transition state of the gas-phase oxidative addition RhCp(CO) + HF → RhHCpF(CO), via the spin-singlet route; ωB97X-D3(BJ); r(F–H) for the bond being broken: 1.33 Å; bond order (Mayer) of the F–H bond undergoing cleavage: 0.33; length of the developing rhodium–fluorine bond: 2.10 Å; Mayer bond index for the forming Rh-F bond: 0.39; length of the developing rhodium–hydrogen bond: 1.59 Å; Mayer bond index for the forming Rh-H bond: 0.58
the transition state of the gas-phase oxidative addition Rh(C2H4)2(acac) + HF → RhH(C2H4)2(acac)F, singlet path; acac: acetylacetonate; ωB97X-D3(BJ); r(F–H) for the bond being broken: 1.45 Å; bond order (Mayer) of the F–H bond undergoing cleavage: 0.26; length of the developing rhodium–fluorine bond: 2.12 Å; Mayer bond index for the forming Rh-F bond: 0.42; length of the developing rhodium–hydrogen bond: 1.54 Å; Mayer bond index for the forming Rh-H bond: 0.63